Relaxed structures from a DFT study of one Ta atom on free-standing monolayer 1H-MoS2 with two S vacancies, one in each face and as close as they can be, at 6% biaxial tension

They can include metastable forms and reference structures, such as a clean host or a free molecule. Learned potentials proposed many of the starting structures, and made any amorphous part.

A slab (Mo27S52Ta, net moment 3 μB), relaxed in r2SCAN+rVV10:
80
Lattice="15.1323 8.7367 0 -15.1323 8.7367 0 0 0 17" pbc="T T F"
S -5.051 2.919 7.023
S 5.039 2.91 7.03
S -1.671 3.028 6.959
S 1.66 2.97 6.994
S -10.053 5.807 7.036
S -6.721 5.827 7.03
S 3.367 5.845 7.028
S 6.714 5.82 7.032
S 10.049 5.803 7.031
S -3.377 5.869 7.019
S 0.002 5.865 7.035
S -11.731 8.692 6.995
S -8.388 8.731 7.029
S -5.051 8.744 7.034
S -1.687 8.748 7.03
S 1.685 8.742 7.03
S 5.046 8.729 7.034
S 8.377 8.728 7.026
S 11.7 8.7 6.982
S -6.737 11.642 7.032
S -3.386 11.628 7.026
S 0.002 11.641 7.023
S 3.394 11.616 7.02
S 6.732 11.64 7.03
S -1.75 14.519 6.981
S 1.785 14.514 6.96
Mo -1.836 1.101 8.441
Mo 0.033 15.334 8.442
Mo 1.795 1.038 8.487
Mo -6.725 3.884 8.53
Mo -3.37 3.933 8.503
Mo -0.006 3.913 8.513
Mo 3.359 3.907 8.517
Mo 6.718 3.88 8.533
Mo -8.391 6.793 8.536
Mo -5.048 6.808 8.534
Mo -1.69 6.818 8.532
Mo 1.686 6.812 8.535
Mo 5.042 6.795 8.538
Mo 8.388 6.79 8.535
Mo 11.743 6.781 8.5
Mo -10.07 9.694 8.518
Mo -6.728 9.707 8.538
Mo -3.37 9.708 8.536
Mo 0.001 9.708 8.53
Mo 3.371 9.699 8.535
Mo 6.722 9.702 8.537
Mo 10.059 9.699 8.511
Mo -5.06 12.607 8.535
Mo -1.705 12.599 8.511
Mo 1.72 12.59 8.504
Mo 5.059 12.602 8.533
Mo 3.385 15.514 8.514
Ta 15.063 8.698 9.898
S -5.041 2.918 10.01
S -1.692 2.943 10.01
S 1.668 2.916 10.029
S 5.035 2.908 10.018
S -6.72 5.821 10.037
S -3.368 5.845 10.032
S -0.003 5.842 10.025
S 3.36 5.83 10.037
S 6.717 5.817 10.039
S 10.078 5.82 10.021
S -11.774 8.725 10.03
S -8.404 8.733 10.038
S -5.049 8.741 10.041
S -1.682 8.748 10.036
S 1.681 8.745 10.036
S 5.045 8.732 10.041
S 8.4 8.733 10.035
S 11.777 8.727 10.006
S -6.737 11.647 10.039
S -3.371 11.646 10.035
S 0.006 11.65 10.01
S 3.377 11.635 10.032
S 6.735 11.644 10.036
S 1.701 14.538 10.01
S -1.689 14.572 10.006
S 5.057 14.551 10.026

A slab (Mo27S52Ta, net moment 3 μB), relaxed in r2SCAN+rVV10:
80
Lattice="15.1323 8.7367 0 -15.1323 8.7367 0 0 0 17" pbc="T T F"
S -5.043 2.911 7.029
S 5.047 2.92 7.023
S -1.663 2.971 6.994
S 1.667 3.024 6.964
S -10.053 5.804 7.03
S -6.718 5.82 7.031
S -3.37 5.845 7.027
S 6.717 5.828 7.029
S 10.05 5.808 7.034
S -0.004 5.864 7.035
S 3.373 5.868 7.02
S -11.705 8.702 6.984
S -8.381 8.73 7.026
S -5.05 8.73 7.033
S -1.689 8.742 7.028
S 1.683 8.749 7.029
S 5.047 8.744 7.033
S 8.385 8.732 7.027
S 11.728 8.692 6.994
S -6.736 11.641 7.029
S -3.396 11.617 7.018
S -0.005 11.642 7.022
S 3.382 11.629 7.025
S 6.733 11.643 7.031
S -1.788 14.516 6.96
S 1.746 14.522 6.982
Mo 1.831 1.099 8.449
Mo -0.037 15.336 8.442
Mo -1.798 1.038 8.485
Mo -6.721 3.88 8.532
Mo -3.363 3.908 8.516
Mo 0.002 3.914 8.515
Mo 3.367 3.933 8.505
Mo 6.722 3.885 8.529
Mo -11.746 6.782 8.502
Mo -8.391 6.79 8.534
Mo -5.045 6.795 8.536
Mo -1.69 6.812 8.534
Mo 1.687 6.819 8.532
Mo 5.045 6.809 8.534
Mo 8.388 6.794 8.535
Mo -10.062 9.7 8.512
Mo -6.725 9.703 8.535
Mo -3.374 9.7 8.533
Mo -0.004 9.709 8.528
Mo 3.367 9.709 8.535
Mo 6.724 9.708 8.537
Mo 10.067 9.695 8.517
Mo -5.062 12.603 8.532
Mo -1.723 12.591 8.503
Mo 1.701 12.6 8.51
Mo 5.056 12.608 8.534
Mo -3.389 15.514 8.513
Ta 0.059 17.433 9.902
S -5.038 2.909 10.017
S -1.672 2.916 10.028
S 1.689 2.944 10.013
S 5.038 2.919 10.01
S -10.081 5.82 10.021
S -6.72 5.817 10.038
S -3.364 5.831 10.036
S 0 5.844 10.025
S 3.365 5.846 10.032
S 6.717 5.822 10.036
S 10.072 5.815 10.025
S -11.777 8.728 10.009
S -8.402 8.734 10.034
S -5.048 8.732 10.039
S -1.684 8.745 10.035
S 1.678 8.75 10.035
S 5.045 8.742 10.04
S 8.4 8.734 10.036
S 11.771 8.725 10.029
S -6.738 11.645 10.035
S -3.38 11.635 10.031
S 3.367 11.646 10.034
S 6.734 11.648 10.038
S -0.01 11.65 10.008
S -1.705 14.539 10.01
S 1.684 14.573 10.006

A slab (Mo27S52Ta, net moment 3 μB), relaxed in r2SCAN+rVV10:
80
Lattice="15.1323 8.7367 0 -15.1323 8.7367 0 0 0 17" pbc="T T F"
S -6.671 6.031 6.934
S -3.316 6.047 6.936
S 4.855 8.556 6.932
S 12.314 8.606 6.941
S 1.674 2.819 6.987
S -4.949 3.099 6.972
S 3.301 5.722 6.989
S 6.68 5.742 7.006
S -0.002 5.752 7.009
S 8.19 8.623 6.988
S -11.742 8.669 6.979
S 1.661 8.677 6.995
S -8.386 8.768 6.998
S -1.637 8.785 6.995
S -5.012 8.851 6.99
S -10.101 11.597 6.999
S 0.101 11.611 6.996
S 3.464 11.595 7.002
S -6.701 11.678 6.999
S -3.318 11.671 6.993
S -1.52 14.451 6.982
S 1.788 14.511 6.978
S 5.119 14.498 7.015
S -4.966 14.596 7.022
S -1.752 2.814 7.053
S 6.941 11.535 7.055
Mo 0.028 3.786 8.5
Mo 3.34 3.814 8.5
Mo -6.602 4.255 8.5
Mo -3.334 4.263 8.5
Mo 1.659 6.728 8.5
Mo 4.943 6.682 8.5
Mo 8.365 6.703 8.5
Mo -8.354 6.838 8.5
Mo -5 6.945 8.5
Mo -1.648 6.855 8.5
Ta 13.995 9.319 8.499
Mo 6.411 9.409 8.5
Mo 3.336 9.625 8.5
Mo -13.337 9.669 8.5
Mo -10.073 9.676 8.5
Mo 0.041 9.696 8.499
Mo -6.702 9.759 8.5
Mo -3.322 9.764 8.499
Mo 8.774 10.428 8.5
Mo 11.607 10.43 8.499
Mo 5.141 12.548 8.5
Mo -8.426 12.569 8.5
Mo -4.998 12.643 8.499
Mo -1.589 12.55 8.499
Mo 1.791 12.563 8.499
Mo -3.117 15.429 8.499
Mo 0.119 15.364 8.499
Mo 3.423 15.485 8.5
S -1.752 2.814 9.946
S 6.941 11.535 9.945
S 1.674 2.819 10.013
S -4.949 3.099 10.027
S 3.301 5.722 10.012
S 6.68 5.741 9.994
S -0.002 5.752 9.991
S 8.19 8.622 10.011
S -11.742 8.669 10.021
S 1.661 8.677 10.005
S -8.386 8.768 10.002
S -1.637 8.785 10.004
S -5.011 8.851 10.009
S -10.101 11.597 10.001
S 0.1 11.611 10.002
S 3.463 11.595 9.997
S -6.701 11.678 10
S -3.318 11.672 10.005
S -1.52 14.451 10.016
S 1.788 14.511 10.02
S 5.118 14.498 9.985
S -4.966 14.596 9.976
S -6.671 6.031 10.066
S -3.316 6.047 10.063
S 4.855 8.556 10.068
S 12.314 8.605 10.057

A slab (Mo27S52Ta, net moment 3 μB), relaxed in r2SCAN+rVV10:
80
Lattice="15.1323 8.7367 0 -15.1323 8.7367 0 0 0 17" pbc="T T F"
S 5.051 2.916 7.022
S -1.685 2.991 6.982
S 1.683 2.99 6.983
S -6.715 5.824 7.029
S 6.713 5.824 7.029
S 10.055 5.804 7.035
S -3.371 5.855 7.025
S -0.001 5.869 7.031
S 3.369 5.855 7.025
S -11.679 8.67 6.96
S -8.363 8.728 7.019
S -5.037 8.74 7.033
S 5.034 8.74 7.033
S 8.361 8.727 7.018
S 11.676 8.67 6.96
S -1.683 8.75 7.032
S 1.681 8.75 7.032
S -6.727 11.645 7.029
S -3.378 11.637 7.028
S 3.376 11.637 7.028
S 6.725 11.644 7.029
S -0.001 11.655 7.029
S 10.078 11.652 7.022
S 5.076 14.541 7.035
S -1.741 14.553 6.995
S 1.739 14.553 6.995
Mo -13.264 9.776 8.444
Mo 13.261 9.777 8.442
Mo -6.727 3.883 8.528
Mo -3.37 3.914 8.511
Mo -0.001 3.913 8.501
Mo 3.368 3.914 8.511
Mo 6.725 3.883 8.528
Mo -11.742 6.785 8.515
Mo -8.384 6.792 8.532
Mo -5.042 6.802 8.535
Mo -1.686 6.816 8.534
Mo 1.684 6.815 8.535
Mo 5.039 6.802 8.536
Mo 8.382 6.792 8.532
Mo 11.74 6.786 8.514
Mo -10.044 9.69 8.503
Mo -6.714 9.706 8.534
Mo -3.363 9.711 8.537
Mo -0.001 9.717 8.533
Mo 3.361 9.711 8.537
Mo 6.712 9.706 8.534
Mo 10.041 9.69 8.503
Mo -5.056 12.608 8.535
Mo -1.704 12.612 8.518
Mo 1.701 12.612 8.518
Mo 5.054 12.608 8.535
Mo -0.001 15.404 8.487
Ta -0.002 0.082 9.9
S -1.671 2.913 10.007
S 1.668 2.912 10.007
S -10.072 5.819 10.025
S -6.717 5.82 10.035
S -3.364 5.834 10.034
S -0.001 5.836 10.021
S 3.361 5.834 10.034
S 6.714 5.819 10.035
S 10.07 5.819 10.025
S -11.739 8.732 10.011
S -8.387 8.732 10.031
S -5.04 8.739 10.04
S -1.679 8.749 10.038
S 1.677 8.749 10.038
S 5.037 8.739 10.04
S 8.385 8.732 10.031
S 11.737 8.732 10.011
S -10.087 11.644 10.009
S -6.733 11.647 10.036
S -3.369 11.649 10.037
S 3.367 11.649 10.037
S 6.731 11.647 10.036
S 10.084 11.644 10.009
S -0.001 11.66 10.018
S -1.691 14.573 10.03
S 1.689 14.572 10.03
